- SiO2 on Si(001), Si dangling bond (backed by three Si, a model of the Pb1 centre) near the interface, 0.6 Å into the Si from interface 2, total charge 0, reaction: Si• + H2 → Si-H + H: HISS (remark: one path at one site in one model; the same calculation in HSE06 missed its lab check) energy change from the isolated neutral dangling bond and gaseous H₂ to the initial state 0.12 eV, energy of the transition state with respect to the neutral dangling bond plus free H₂ 1.14 eV, reaction energy for infinitely separated reactants and products 0.99 eV
- N dangling bond bonded to three Ga, close to the interface of Si₃N₄ on polar GaN faces, 0.8 Å into the GaN from interface 2, the N face, (000-1), of GaN against Si3N4, total charge 0, reaction: N• + H2 → N-H + H: HISS (remark: one path at one site in one model; the released atom ends up bonded, not free; the reactants have a lower arrangement; not checked against measurements) energy change from the isolated neutral dangling bond and gaseous H₂ to the initial state 0.27 eV